First-principles data

fluorinated ZnO(10-10) (wurtzite) with F at 11.9 per nm², surface Zn atom (bonded to 2 F and 3 O; 1.3 Å below the adsorbate-free surface's top heavy atom) beside reacted XeF2 (split into FXe (on O) and F (on Zn)), areal coverage of 0.75 per square nanometer | PBEsol ΔSCF on r²SCAN+rVV10 geometries (remark: its lab check passed, but had no case like this; the surface is metastable, as it has a lower form; other products may be lower) | ΔE_B(Zn 2p3/2) relative to the substrate line: 0.43 eV